Computed values

* α-AlH3, -1.6% biaxial strain in the (0001) plane: DFT (PBE) mean electron effective mass 0.31 m_e
* trigonal Mo2SSe3 (P-3m1): r2SCAN+rVV10 mean electron effective mass 0.64 m_e
* orthorhombic Ti2ZrHfO8 (Amm2): SCAN (remark: doubtful) mean electron effective mass 1.17 m_e
* monoclinic Ga3InO6 (Cm), -1% biaxial strain in the (010) plane: DFT-LDA mean electron effective mass 0.20 m_e
* rhombohedral CdK4P2 (R-3m), -1.6% uniaxial strain along [11-20]: DFT (PBEsol) mean electron effective mass 0.27 m_e
* SnGeO4 (P21/c): DFT (PBEsol) mean electron effective mass 0.15 m_e
* orthorhombic Al4PAs3 (Pmm2), +2.25% biaxial strain in the (001) plane, other dimensions held: DFT (PBEsol) (remark: doubtful) mean electron effective mass 0.32 m_e
* orthorhombic Ti3HfO8 (Immm), +3.6% biaxial strain in the (001) plane, other dimensions held: r2SCAN meta-GGA (remark: doubtful) mean electron effective mass 1.20 m_e